Simulation summary

Calculations on IrSiTe in P2$_{1}$/c with DFT-LDA (remark: doubtful: it includes the strain energy of another functional's geometry) yield an E$_{form}$ of -0.55 eV per atom. Calculations on Mg4Hf4Sb3As in Amm2 with GGA-PBEsol yield an E$_{form}$ of -0.46 eV per atom. With PET-OMAD-S (machine-learned potential), we obtain for intermetallic LuLi$_{3}$Ag$_{2}$ in C2/m an E$_{form}$ of -0.11 eV per atom. With OFR2, we obtain for intermetallic La$_{4}$AgZn$_{2}$Al in C2/m (remark: doubtful: it includes the strain energy of another functional's geometry) an E$_{form}$ of -0.30 eV per atom. Calculations on BaAg$_{4}$Sb$_{2}$ (barium silver antimonide) in P4$_{2}$/mnm with vdW-DF2 (remark: doubtful: it includes the strain energy of another functional's geometry) yield an E$_{form}$ of -0.22 eV per atom. Calculations on ordered Hf$_{0.25}$Ti$_{0.75}$Si in Pmc2$_{1}$ with r²SCAN yield an E$_{form}$ of -0.80 eV per atom. With r2SCAN+D3(BJ), we obtain for Rb2CuAuCl6 in I4/mmm an E$_{form}$ of -1.35 eV per atom. With MACE-MPA-0 (machine-learned potential), we obtain for Ti$_{3}$Co$_{2}$IrRh$_{3}$Al$_{3}$ in Imm2 (remark: doubtful: it relaxed to a cell whose proportions differ from the given one's by over 8%) an E$_{form}$ of -0.86 eV per atom.